First-principles data

Q: What does LDA give for trigonal Ru2Mn [P-3m1, No. 164] (remark: not the ground state)?
A: The density of states within about 0.2 eV of the Fermi level is 1.556 states/eV per atom, the mean Fermi velocity is 2.929 10⁵ m/s, the spin polarisation near the Fermi level is 23.04 % and the largest spin moment on one atom is 1.928 μB.

Task: estimate the MACE-MPA-0 (machine-learned potential) result for monoclinic Ta2TiO6 [C2/m, No. 12] (C2/m-ordered, unlike-pair fraction 67%).
Answer: volume 11.7 Å³/atom

Task: estimate the PBEsol result for tetragonal CoNi6Ga [P4/mmm, No. 123].
Answer: density of states within about 0.2 eV of the Fermi level 1.181 states/eV per atom, spin polarisation near the Fermi level -60.85 % and largest spin moment on one atom 1.735 μB

Task: estimate the r²SCAN+rVV10 result for Fe4STe3 [P4mm] (+1.5% biaxial strain in the (001) plane).
Answer: computed band gap 0.00 eV

Q: What does SevenNet-0 (machine-learned potential) give for orthorhombic PbSnHgSe3 [Imm2, No. 44]?
A: The lowest optical phonon at the zone centre (negative if imaginary) is -54.67 cm⁻¹.

Q: What does MEAM (force field) give for Mn2FeCo4Ni5 [Pmm2]?
A: The lowest optical phonon at the zone centre (negative if imaginary) is 98.17 cm⁻¹.

Task: estimate the PBEsol result for orthorhombic In2Ga3As5 [Imm2, No. 44] (biaxially strained by +2% in the (001) plane).
Answer: volume 25.3 Å³/atom

Q: What does PET-OMat-S (machine-learned potential) give for Ag2CdGeS3Se [Cm]?
A: The bulk modulus is 51 GPa.

Q: What does MACE-MPA-0 (machine-learned potential) give for Ba2C3 [Pnnm] (remark: doubtful)?
A: The volume is 23.3 Å³/atom.

Task: estimate the PBEsol result for Ba2SrRuS6 [I4/m] (at 4.5 GPa).
Answer: net moment 0.00 μB/atom

Q: What does PBEsol give for tetragonal rubidium lead trichloride [I4/mcm, No. 140]?
A: The energy of formation is -1.53 eV/atom.

Task: estimate the HSE06 result for rhombohedral Mg3Pb4S7 [R-3m, No. 166] (strained +0.75% in shear between [1-100] and [0001]).
Answer: computed band gap 0.42 eV

Task: estimate the optB86b-vdW result for ZrHf2Zn3 [P4/mmm] (on the lattice of ZrTi2Zn3).
Answer: density of states within about 0.2 eV of the Fermi level 0.214 states/eV per atom

Q: What does r2SCAN give for trigonal VCrC [P-31m, No. 162] (cell parameters taken from VCrN)?
A: The mean distance to the nearest neighbour is 1.953 Å and the mean distance from the C site to its 6 nearest neighbours is 1.961 Å.

Q: What does LDA give for NaFeH3 [P63/mmc] (spins up-up-down-down) (remark: doubtful)?
A: The energy relative to the parallel start is 5.944 meV per Fe atom.

Task: estimate the HISS result for orthorhombic Fe5Al3 [Cmmm, No. 65] (+1.5% axial strain along [001] at fixed cross-section).
Answer: computed band gap 0.00 eV

Task: estimate the HISS result for CrPt9Cu2 [P4/mmm].
Answer: net moment 0.40 μB/atom

Task: estimate the PBE0@PBE result for hexagonal WTeO6 [P6/mmm, No. 191].
Answer: computed band gap 2.57 eV

Task: estimate the LDA result for FePbTeO6 [P-31m] (remark: doubtful: it includes the strain energy of another functional's geometry).
Answer: energy relative to the P312 order 161.9 meV/atom

Q: What does PET-OMat-S (machine-learned potential) give for trigonal TiCo2Si6 [P-3m1, No. 164]?
A: The volume is 14.1 Å³/atom.

Task: estimate the Hartree-Fock result for monoclinic Rb4Te3Se [Pm, No. 6] (cell parameters taken from Cs4Te3Se).
Answer: onset of strong absorption (10 per μm) 7.604 eV, reflectance at 589 nm 6.309 %, refractive index at 589 nm 1.671, extinction coefficient at 589 nm 0.000, refractive index at 193 nm 1.919 and extinction coefficient at 193 nm 0.000

Task: estimate the HSE06 result for rhombohedral IrNi2Si4 [R-3m, No. 166].
Answer: computed band gap 0.00 eV

Q: What does PBEsol give for cubic NbAlF3 [Pm-3m, No. 221]?
A: The density of states within about 0.2 eV of the Fermi level is 1.198 states/eV per atom.

Task: estimate the HSE06 result for rhombohedral Rh2CoNiAl4 [R-3m, No. 166].
Answer: density of states within about 0.2 eV of the Fermi level 0.502 states/eV per atom